| Crystal | Symmetry | System | experiment | Theory | Remark | E_form [eV per atom] |
|---|---|---|---|---|---|---|
| NiPtGeSi | Pm, no. 6 | - | - | PBE | - | -0.5 |
| In4Ga4Se3STe4 | - | atomically thin sheet | - | PBE | - | -0.4 |
| TiInO3 | R3c | - | - | MACE-MPA-0 (machine-learned potential) | - | -2.3 |
| ZrSeTe | P-3m1, no. 164 | atomically thin sheet, 1 layer | - | PBE+D2 | doubtful: it includes the strain energy of another functional's geometry | -1.0 |
| ZnSiN2 | R3m, no. 160 | - | - | LDA | - | -1.0 |
| Pt2Co3Ni3 | C2/m, no. 12 | - | - | r²SCAN | doubtful: it includes the strain energy of another functional's geometry | 0.0 |
| NbWSe4 | Pmmn | - | - | PBE | doubtful: it includes the strain energy of another functional's geometry | -0.7 |
| lacunar spinel GaTa4Se8 | - | - | - | PBE | doubtful: it includes the strain energy of another functional's geometry | -0.7 |
| HfSnSi2O8 | P1, no. 1 | - | - | PBE | - | -2.5 |
| NiFe | R-3m, no. 166 | - | - | SevenNet-0 (machine-learned potential) | - | 0.0 |
| YScIn2N4 | Cm, no. 8 | - | - | PBEsol | doubtful: it includes the strain energy of another functional's geometry | -0.9 |
| ilmenite-type MgSnO3 | - | - | - | LDA | - | -2.5 |
| Sn2GeSi | P3m1 | - | - | r²SCAN | - | 0.1 |
| ScSbSe2Te | R3m, no. 160 | atomically thin sheet, 1 layer | - | PET-OMat-S+D3(BJ) (machine-learned potential) | - | -0.8 |
| rock-salt ZnO | - | - | ZnO (zincite, P63mc): formation enthalpy = -348 kJ/mol, or -1.803 eV/atom (298 K) | PBE+D3(BJ) | doubtful: it includes the strain energy of another functional's geometry | -1.3 |
| Y3Ni2PdAl3 | P-6, no. 174 | - | - | PBE | - | -0.7 |